Co<sub>8</sub>Fe<sub>4</sub>GaSi<sub>3</sub> (space group Pm-3m) / SevenNet-0 (machine-learned potential) / lowest optical phonon at the zone centre (negative if imaginary) 59.87 cm⁻¹
KIrF6 (space group R-3m) / LDA / largest spin moment on one atom 0.855 μB
CS<sub>2</sub> (space group Pbcn), at 2 gigapascals / HSE06+BSE / binding energy of the lowest direct exciton 1.557 eV
VAsO<sub>5</sub> (space group P4/nmm) / r²SCAN+D3(BJ) (remark: doubtful: two programs disagree under rev-vdW-DF2) / mean electron effective mass 2.13 m_e
MgGeIn<sub>2</sub>O<sub>5</sub> (space group P3m1) / SevenNet-0 (machine-learned potential) (remark: doubtful: it includes the strain energy of another functional's geometry) / formation energy -1.48 eV/atom
Ba3Sr3Ir3Al2Ga (space group Cm) / GGA-PBEsol / volume 33.5 Å³/atom
ordered PbS<sub>0.25</sub>Se<sub>0.25</sub>Te<sub>0.5</sub> (space group P4mm) / HSE06 / energy relative to the P4/mmm order -22.06 meV/atom
Zn<sub>8</sub>Sn (space group I4/mmm) / LDA (remark: without LO-TO splitting) / highest zone-center phonon frequency 211 cm-1
ordered Ba<sub>0.5</sub>Sr<sub>0.5</sub>Mn<sub>2</sub>O<sub>4</sub> (space group P-31m) / r²SCAN / density of states within about 0.4 eV of the Fermi level 0.326 states/eV per atom / spin polarisation near the Fermi level 100 % / largest spin moment on one atom 3.694 μB
ordered Al<sub>0.6</sub>Ga<sub>0.4</sub>N (space group I-4m2) / GGA-PBEsol / shear modulus (Hill average) 113.5 GPa / Young's modulus (Hill average) 285.6 GPa / elastic constant C11 386.2 GPa / elastic constant C12 50.41 GPa / elastic constant C13 155.0 GPa
Cs<sub>2</sub>NaMnH<sub>6</sub> (space group P-3m1), -1.5% (0001) biaxial strain / GGA-PBEsol / strain normal to the (0001) plane -0.029 %
Cd<sub>3</sub>AsCl<sub>3</sub> (space group Pm) / GGA-PBEsol / bulk modulus 16 GPa
VTa<sub>2</sub>SiC<sub>4</sub> (space group R3m) / SevenNet-l3i5 (machine-learned potential) / elastic constant C44 119.2 GPa / Poisson's ratio (Hill average) 0.329 / longitudinal speed of sound in a polycrystal 6.698 km/s / transverse speed of sound in a polycrystal 3.381 km/s / elastic Debye temperature 522.0 K
TiMo3As8 (space group Pm) / PET-MAD-S 1.6 (machine-learned potential) / volume 17.0 Å³/atom
CsRbIrCl<sub>4</sub>Br<sub>2</sub> (space group I-4m2) / GAM / net magnetic moment 0.11 μB/atom
MnNi<sub>6</sub> (space group C2/m) / GGA-PBEsol / mean distance from the Ni site to its 12 nearest neighbours 2.463 Å
Sr2Zn3Ga4Si (space group P-4m2), +1.6% biaxial strain in the (001) plane / r²SCAN / mean in-plane stress, positive in tension 1.628 GPa
MgZr<sub>2</sub>Pt<sub>9</sub> (space group P4/mmm), in the MgTi<sub>2</sub>Pt<sub>9</sub> lattice / SOGGA / density of states within about 0.4 eV of the Fermi level 0.472 states/eV per atom
Fe5Co4Pt (space group P4/mmm), +3.6% uniaxial strain along [001] / EAM (force field) (remark: doubtful: it relaxed to a cell whose proportions differ from the given one's by over 8%) / volume 11.5 Å³/atom
HfSiO<sub>4</sub> (space group Cmmm) / GW (G0W0@PBE) / theoretical band gap 3.76 eV; vs measured: HfSiO4 (amorphous): band gap = 6.0 eV
CsCuBr<sub>2</sub>I (space group I4/mmm), in the CsAgBr<sub>2</sub>I lattice / PET-OMAD-S (machine-learned potential) / elastic constant C11 25.37 GPa / elastic constant C12 1.83 GPa / elastic constant C13 1.37 GPa / elastic constant C33 29.06 GPa / elastic constant C44 4.74 GPa
β-V<sub>2</sub>O<sub>5</sub>, +3% [010] uniaxial strain, lateral dimensions fixed / r²SCAN+D3(BJ) / theoretical band gap 1.63 eV; vs measured: unstrained V2O5 (Pmmn): band gap = 2.34 eV
Sr<sub>2</sub>PbO<sub>4</sub> (space group P2<sub>1</sub>/c) / r²SCAN / mean electron effective mass 0.46 m_e
RhPt5Ag4 (space group P4/mmm) / GGA-PBEsol / density of states within about 0.2 eV of the Fermi level 0.959 states/eV per atom / shear modulus (Hill average) 58.81 GPa / Young's modulus (Hill average) 161.0 GPa / elastic constant C11 335.7 GPa / elastic constant C12 129.9 GPa / elastic constant C13 167.9 GPa